{"compound": "4H-silicon carbide", "space_group": "P63mc", "system": "(P_C–C_i) defect complex, on the hexagonal site of C, net spin 1 μB at charge 0 and 0 μB at charge -1", "method": "DFT (r2SCAN)", "remark": "such energies were too low in their lab check", "vertical emission energy for radiative electron capture at charge state 0 [eV]": 0.34, "vertical optical transition energy for electron ionization at q = -1 [eV]": 1.08, "vertical optical emission energy, defect to valence band, charge -1 before capture [eV]": 1.53, "vertical hole photoionization energy of the defect in charge state 0 [eV]": 2.26}
{"compound": "monoclinic HfO2", "space_group": "P21/c", "system": "Al on Hf's site next to Al on Hf's site, net spin 1 μB at charge -1 and 0 μB at charge -2, in a metastable form at charge -1", "method": "HISS", "remark": "one charge is never the lowest (negative U); the host also self-traps holes; such values missed their lab check", "vertical optical emission energy, defect to valence band, charge -2 before capture [eV]": 0.27, "vertical hole photoionization energy of the defect in charge state -1 [eV]": 3.05}